First-principles data

According to r2SCAN molecular dynamics, the recoil ejection of Si(CH3) from the surface of α-cristobalite SiO2(101) with 4.9 Si-CH3 per nm² (kick along the outward normal to the group Si(CH3) as a whole, which has 3 Si-O bonds to the surface and whose Si lies 2.42 Å below the highest atom, 1.63 nm² cell at 0 K, one trajectory after a recoil of 27.35 eV, the departing fragment being the kicked atoms with any ligands that hung on them, less any that have broken away) has a M_frag (atomic spheres) at 259.41 fs of 0.00 μB and a M_frag (atomic spheres) at 302.91 fs of 0.00 μB. At the HSE06 on r2SCAN+rVV10 geometries level, wurtzite ZnO with Li on 4.17% of the cation sites and B on 4.17% of the cation sites (stress-free, one quasi-random Zn44Li2B2O48 cell) (remark: this method missed its lab check) shows a calculated band-gap energy (counting any defect levels) of 2.59 eV. According to HSE06 ΔSCF on r2SCAN+rVV10 geometries, a C atom (in C4F5; bonded to 2 C and F; C-C 1.37 to 1.40 Å, C-F 1.42 Å) of reacted hexafluorobutadiene (split into C4F5 (on Mg and O) and F (on Mg)) on bare MgO(100) surface (adsorbed at a surface density of 0.71 × 10¹⁴ per cm²) (remark: its lab check passed, but had no case like this; other products may be lower) has a C 1s core ionization energy (relative to the vacuum level of the surface with no adsorbate, calibrated using one experimental peak) of 290.98 eV. At the TASK level, a Ga vacancy near the interface of SiO2 on polar Al0.25Ga0.75N (site 5.8 Å inside Al0.25Ga0.75N from interface 1, where the metal face (0001) of Al0.25Ga0.75N meets SiO2, with 4 N nearest neighbours) (remark: one site in one model; not converged with the cell's size; an unsure charge correction; the same calculation in HSE06 missed its lab check) shows an ε(-1/-2) − E_VBM, Al0.25Ga0.75N of 1.18 eV and an ε(-2/-3) − E_VBM, Al0.25Ga0.75N of 1.61 eV. According to DFT-r2SCAN, Si2N2O (space group Cmc21) (sinoite structure, axes c < b < a, in tension along [010], other stresses relaxed) has a transverse strain ε⊥ orthogonal to [100] and the load under an applied tensile strain of 30% of -7.0 %, a transverse strain ε⊥ orthogonal to [100] and the load under an applied tensile strain of 31.2% of -7.5 %, a transverse strain ε⊥ orthogonal to [100] and the load under an applied tensile strain of 31.9% of -7.5 % and a transverse strain ε⊥ orthogonal to [100] and the load under an applied tensile strain of 32.5% of -8.1 %. At the DFT-r2SCAN level, a Zn atom (bonded to 4 O; 2.29 Å from the defect) at interstitial H (charge -1; as a hydroxyl; nearest metals Zn at 2.3 Å, Zn at 2.3 Å, Zn at 2.4 Å, Zn at 2.6 Å and Zn at 2.9 Å) in amorphous Ga-Zn mixed oxide with a molar Ga-to-Zn ratio of 1:5 (remark: such values missed their lab check; a learned potential made the glass; it may ionize in a larger cell; metals trap two of the electrons, and in HSE06 such forms are almost never as stable as charge +1; includes a lasting rearrangement of the glass) shows a ⁶⁷Zn quadrupolar coupling constant C_Q of -16.3 MHz and an EFG asymmetry parameter η of 0.78. According to HSE06-D3(BJ)//r2SCAN+rVV10, the reaction Ti(NMe2)3* → Ti(NMe2)2* + NMe2* (further dissociation; following Ti(NMe2)4 → Ti(NMe2)3* + NMe2*; the grafted Ti is bonded to three O of the surface) on bare anatase TiO2(101) (1.16 nm² cell) (remark: not checked against measurements) has a total-energy change on reaction of 1.22 eV and a reaction energy (to the product, at the best site found) of 0.11 eV. According to RPBE//rev-vdW-DF2, the surface reaction CH2CCHC* → CHCCHC* + H* over θ-CuAl2(101) (Al/Cu termination) (remark: the surface itself rearranges) has a transition-state energy relative to the adsorbed reactant of 1.68 eV. According to RPBE + transition-state theory with a kT/h prefactor, a missing O atom near the interface of noncrystalline SiO2 with the β-Ga2O3(-201) surface (5.1 Å into the amorphous SiO2 from interface 1, total charge 0, reaction: Si-Si + H2 → Si-H + H-Si) (remark: one path at one site in one model; not checked against measurements) has a base-10 logarithm of the reverse rate constant (s⁻¹) including zero-point energy at 125 °C of -15.6 and a base-10 logarithm of the reverse rate constant (s⁻¹) including zero-point energy at 400 °C of -3.7. According to PBEsol ΔSCF on r2SCAN+rVV10 geometries, a C atom (in C3H10NOSn; bonded to 3 H and N; one of 2 alike) of the adsorbed product of the step O-SnMe(NMe2)2* + H2O → O-SnMe(NMe2)(OH)* + HNMe2 (earlier: SnMe(NMe2)3 binds at O-H and loses NMe2 as HNMe2) on amorphous InGaZnO4 surface with OH at an areal density of 6.9 nm⁻² (adsorbed at a surface density of 0.86 × 10¹⁴ per cm²) (remark: not checked against measurements; one small patch, and a learned potential made the glass; the surface is metastable, as it has a lower form; the product may have lower forms) has a core-level C 1s binding-energy shift (relative to C bonded to 3 H and N in gaseous SnMe(NMe2)3) of -0.28 eV. At the PBEsol ΔSCF on r2SCAN+rVV10 geometries level, a C atom (in C5MoO5; bonded to O and Mo, and to N of the surface; C-O 1.35 Å, C-Mo 2.46 Å, C-surface N 1.33 Å) of reacted Mo(CO)6 (split into C5MoO5 (on N and Si) and CO (on N and Si)) on bare (0001) face of beta-Si3N4 (adsorbed at a surface density of 0.67 × 10¹⁴ per cm²) (remark: not checked against measurements; the surface is metastable, as it has a lower form; other products may be lower; less sure, as electrons probably drifted into a level that the hole pulls down) shows a core-level C 1s binding-energy shift relative to C bonded to O and Mo in gaseous hexacarbonylmolybdenum of -0.94 eV. At the r2SCAN ΔSCF on r2SCAN+rVV10 geometries level, a Si atom (in Cl3Si; bonded to 3 Cl, and to 2 N of the surface) of the adsorbed product of the step N-H* + SiCl4 → N-SiCl3* + HCl on AlN(10-10) slab with each top Al terminated by a single NH2 and each top N by a single H (adsorbed at a surface density of 1.08 × 10¹⁴ per cm²) (remark: not checked against measurements; the product may have lower forms) shows a Si 2p3/2 XPS peak shift in binding energy, referenced to Si with 4 bonded Cl neighbours in SiCl4 vapour of -3.82 eV, a Si 2p3/2 XPS shift due to initial-state effects, relative to Si with 4 bonded Cl neighbors in SiCl4 vapor of -2.57 eV and a screening contribution to the Si 2p3/2 binding energy shift with respect to Si bound to 4 Cl atoms in gaseous SiCl4 of -1.25 eV. At the optB88-vdW//rev-vdW-DF2 level, Ti(N(CH3)2)2Cl2 adsorbed on Al-terminated Al3Ti(110) precovered with 2.9 CH3CH(CH2)CH3 per nm² (1.4 nm² cell) (remark: the same calculation in rev-vdW-DF2 missed its lab check on clean surfaces; the layer rearranges into a higher form than its reference, and a lower one may exist; the search may have missed a lower arrangement of the layer) shows an Ead (negative = bound) of -1.26 eV and a shift in adsorption energy vs. the clean surface (positive if weaker) of 0.97 eV. At the RPBE//rev-vdW-DF2 level, the reaction HCl* → Cl* + H* on Al/Ir-terminated IrAl(110) precovered with 7.8 Cl per nm² (1.02 nm² cell) (remark: the layer rearranges into a higher form than its reference, and a lower one may exist; the barrier may be too high, as the path starts above the reactants' lowest state) shows a reverse reaction barrier with respect to separately adsorbed products of 0.71 eV. According to ωB97M-V/SMD//B3LYP-D4, the HO2⁻-mediated cleavage of the Si-N bond of the silicon nitride cluster model Si(NHSiH3)F2-NHSiH3 in water, the O-O bond of HO2⁻ staying intact (with 3 extra explicit water molecules and 1 M etchant, via an associative route) (remark: this method missed its lab check; the change with temperature is unreliable; ωB97M-V's Si-N barriers are far below those from measured etch rates) has a Gibbs free energy barrier at 80 °C (largest rise from the reactants or any preceding minimum) of 44.6 kJ mol⁻¹ and a common logarithm of the transition-state theory (TST) rate per bond per second in 1 molar etchant at 80 °C of 6.3. At the transition-state theory with Eckart tunneling on ωB97M-V//ωB97X-D3(BJ) level, the gas-phase oxygen transfer Cu(hfac) + N2O → CuO(hfac) + N2 (hfac: hexafluoroacetylacetonate) (remark: this method missed its lab check on rates; spin-contaminated; part of the path wasn't followed, so the barrier may be higher; needs a change of spin, so may be far slower; a far lower saddle may exist) shows a log10 of the HPL rate coefficient (cm³ molecule⁻¹ s⁻¹) on the singlet PES at 100 °C of -26.3, a log10 of the HPL rate coefficient (cm³ molecule⁻¹ s⁻¹) on the singlet PES at 200 °C of -23.4, a log10 of the HPL rate coefficient (cm³ molecule⁻¹ s⁻¹) on the singlet PES at 300 °C of -21.5 and a log10 of the HPL rate coefficient (cm³ molecule⁻¹ s⁻¹) on the singlet PES at 400 °C of -20.2. At the rev-vdW-DF2 level, the band of the symmetric C-H stretch of CH2 bonded to C and N (one mode per cell) at the reacting site after the step Si-H* + Hf(NEtMe)4 → Si-Hf(NEtMe)3* + HNEtMe on H-saturated Si0.5Ge0.5(100)-(2×1) with one H per dimerized surface atom (1.2 nm² surface cell) (remark: not checked against measurements; one random arrangement of the alloy; the product may have lower forms) shows an IR intensity per cell from the dynamic dipole normal to the surface of 19 km/mol. According to PBEsol on HSE06 geometries, Ca at the Y position in cubic yttrium oxide (charge 0, spin 1/2, on the Y site with 6 O at a mean 2.28 Å, about C1 symmetry, nucleus: O with 4 Y at 2.25 to 2.33 Å, 2.84 Å from the atom with the most spin) (remark: a lower, rearranged state exists) has an isotropic hyperfine interaction with the oxygen-17 nucleus of -4.14 MHz, a ¹⁷O dipolar hyperfine coupling T (A∥ = a_iso + 2T) of -13.5 MHz and a local spin population from Voronoi analysis of 0.089 electrons. According to rev-vdW-DF2, adsorbed N(CH3)2 on Mo(321) with preadsorbed C at 7.2 atoms/nm² (supercell area of 1.67 nm²) (remark: the surface itself rearranges) has a total net Bader charge summed over the adsorbate atoms of -0.44 e, a ΔWF on adsorption of -0.37 eV and a wavenumber of the stiffest harmonic adsorbate mode of 3029 1/cm. According to optB88-vdW on rev-vdW-DF2 geometries, an ordered monolayer of the carboxylic acid C19H38O2 (R-COOH → RCOO* + H*, R = octadecyl, H* on a surface anion) on bare GaN(10-10) surface (surface density 2.43 molecules per nm², 2 in each cell) (remark: not checked against measurements) has a monolayer formation energy per molecule from the uncoated substrate and the vapor (negative values favorable) of -5.45 eV. At the PBEsol (partly with r2SCAN force constants) + T-matrix and Boltzmann transport level, F in an interstitial position in α-gallium oxide (space group R-3c) (-1 charge state, 1 × 10²⁰ defects per cm³, excluding scattering by free carriers, isotropic average) (remark: the same calculation in r2SCAN missed its lab check on dopants that give free carriers; the defect's scattering is probably a little low) shows a lattice thermal conductivity at 300 K with a boundary scattering length of 20 nm of 5.35 W m⁻¹ K⁻¹, a lattice thermal conductivity at 300 K with a boundary scattering length of 100 nm of 8.16 W m⁻¹ K⁻¹ and a lattice thermal conductivity at 300 K with a boundary scattering length of 1000 nm of 12.0 W m⁻¹ K⁻¹. According to DFT-r2SCAN, an O atom (bonded to 1 In and 2 Ga; 3.46 Å from the defect) at an O vacancy holding one H (charge -1; as H on metal; the missing O was bonded to 2 Ga and 1 Zn; nearest metals Ga at 1.3 Å, Ga at 1.7 Å, Zn at 2.1 Å, Ga at 3.0 Å and Ga at 3.5 Å) in amorphous multicomponent oxide with In, Ga and Zn cations in a mole ratio of 1:4:1 (remark: such values missed their lab check; a learned potential made the glass; metals trap two of the electrons, and in HSE06 such forms are almost never as stable as charge +1) has a nuclear quadrupole coupling constant C_Q of ¹⁷O of 5.27 MHz and an EFG asymmetry parameter η of 0.17. According to RPBE//rev-vdW-DF2, SiH3SiHSiH3 on the Si-terminated PtSi(011) surface (axes b < a < c) with a precoverage of 5.1 F per nm² (supercell area of 1.58 nm²) (remark: the same calculation in rev-vdW-DF2 missed its lab check on clean surfaces) has a formation energy referenced to gas-phase SiH4 and H2 of 0.93 eV and a shift in adsorption energy vs. the clean surface (positive if weaker) of 1.28 eV. According to DFT-HSE06, substrate-free 1L h-BN with one adsorbed Fe atom (remark: the conduction band edge is a weakly bound state; such values missed their lab check) has a (+/0) CTL below the CBM of 4.27 eV and a (0/−) CTL below the CBM of 0.36 eV. At the DFT-PBEsol level, In hopping along the coincidence-site interface of Cu(111) with Si-terminated cubic 3C-SiC(111) (coincidence-site match of 13:9 surface cells, θ = 13.9°, SiC strain -1.4%, -1.4%) (remark: the same calculation in r2SCAN missed its lab check; an idealized interface) shows a migration energy of the In–vacancy pair on Cu sites along [-101] of 0.78 eV and a migration energy of the In–vacancy pair on Cu sites along [1-21] of 0.78 eV. According to r2SCAN on r2SCAN+rVV10 geometries, a Pca2_1 Hf0.5Zr0.5O2 (010) slab in vacuum (2 cation layers) (polar axis: c, ordering: alternate Hf and Zr planes, adsorbate loading per face: 2 H2O per 27 Å²) (remark: not checked against measurements) has a ΔE vs. bulk m-phase (P21/c) and free H2O at 0 K of -78.0 meV per cation. At the HSE06 (relaxed in HSE06) level, Cl_O in amorphous Ga-Zn oxide (Ga:Zn = 5:1) (on a threefold-coordinated O site with Ga neighbors at 1.79, 1.88 and 1.91 Å in the pristine host) (remark: a learned potential made the glass; not checked against measurements; one site in one model) shows a Fermi level, counted upwards from the conduction band minimum, at which the ion takes two electrons and parts into a neutral O vacancy and a distant ion (charge +1) of -0.86 eV. According to DD-RSH-CAM, Mg in an interstitial position in ordered Ga0.75Al0.25P (space group P-43m) (ordered alloy) has a shortest Mg–P separation, defect charge +2 of 2.42 Å and a shortest Mg–P separation, defect charge 0 of 2.36 Å. At the CCSD(T)//ωB97X-D3(BJ) level, cleavage of the Te(NiPr2)–Cl bond in gas-phase TeCl(NiPr2) (remark: not checked against measurements) shows a D_0 of 2.72 eV. According to spin-polarized r2SCAN+rVV10 on geometries relaxed without spin, a shorted capacitor of wurtzite ZnO (0001) between CoAl(110) electrodes (8 cation planes thick, CsCl-type CoAl strained to fit the film, single domain) (remark: the same calculation in HSE06 missed its lab check; an interface reacted; carriers spilled into the film in r2SCAN+rVV10, so barriers and fields reflect a pinned band edge, not the interface) has an EC − EF at the interface that the polarisation points away from of -0.98 eV, an n-type Schottky barrier with polarisation pointing towards the interface of 0.16 eV, a depth of the valence-band maximum below the electrode Fermi level (P away from the interface) of 2.16 eV and an EF − EV at the interface that the polarisation points towards of 1.02 eV. According to harmonic transition-state theory on r2SCAN+rVV10//rev-vdW-DF2, the reaction Al(N(CH3)2)(EtCp)* → Al(N(CH3)2)* + (EtCp)* on Al-terminated Ni2Al3(10-11) (remark: the same calculation in rev-vdW-DF2 missed its lab check on barriers) has a base-10 logarithm of the forward reaction rate constant in s⁻¹ at 200 °C of 7.7, a base-10 logarithm of the forward reaction rate constant in s⁻¹ at 300 °C of 8.5, a base-10 logarithm of the forward reaction rate constant in s⁻¹ at 400 °C of 9.1 and a 300 °C reverse rate constant per site at unit coverages, log10(k/s⁻¹) of 6.4. According to HSE06 on r2SCAN geometries, Si on P's site at the P core of the 90° Shockley partial in InP (space group F-43m) (Burgers vector 1/6⟨112⟩, line along ⟨110⟩, glide plane (111), core structure: glide set, with the double-period reconstruction, one defect per 16.7 Å of line) (remark: the same calculation in r2SCAN missed its lab check in Si; includes the potential of a charged line, which depends on the cell) has an Eb to the dislocation (Eb > 0 attractive), EF − E_VBM = 0.55 eV of 1.11 eV and an Eb to the dislocation (Eb > 0 attractive), EF − E_VBM = 1.35 eV of 1.11 eV.